Computed values

Formula & Symmetry & Case & observed & Theory & Remark & Calculated electronic band gap [eV] \\
\hline
LuTaO4 & #115 & under 3 GPa pressure & - & LDA & - & 1.93 \\
ordered Sc0.25Ga0.25Al0.5N & #6 & - & - & HSEsol & - & 4.48 \\
cubic BaTiO3 & #221 & -2.4% (001) biaxial strain & unstrained BaTiO3 (Pm-3m): band gap 3.41 eV (thermal gap from high-temperature equilibrium conductivity (above 600 C), conductivity minimum vs PO2) & PBEsol & - & 1.75 \\
PtSSe & #156 & 25% unlike-species pairs, P3m1 ordering & - & HSE06@PBE & doubtful: the step to a band edge, which was taken from another method's bands, may not hold here & 0.41 \\
cubic SrTiO3 & #221 & - & band gap 3.2 eV (298 K) & PBE0 & - & 4.06 \\
MgSnAs2 & R3m & -4.5% uniaxial strain along [0001] & - & PBE & - & 0.00 \\
ZrTe2 & P-3m1 & - & - & PBE+D2 & - & 0.00 \\
2H-SnS2 & #164 & uniaxial strain ∥ [1-100]: -1.2% & SnS2 (P-3m1): band gap 2.28 eV (single crystal, p-type, halogen-free vapor transport, 5% excess sulfur) & PBEsol+D3 & - & 1.06 \\
BaPbHf2O6 & #123 & - & - & LDA & - & 3.44 \\
ordered In0.5Ga0.25Al0.25N & #115 & - & - & B3PW91 & - & 2.10 \\
CrO3 & #40 & - & optical gap 2.0 eV (crystalline) & HSE06 & - & 3.15 \\
PtMo3Te8 & #25 & - & - & HSEsol & - & 0.00 \\